First-principles data

PET-OMat-S (machine-learned potential) run on rhombohedral ordered Ga0.5Al0.5P (space group R3m, No. 160), Te atom occupying a P lattice site (Te(P)) (next to 1 Al and 3 Ga), site fraction 1/14 finished: substitution energy = 0.76 eV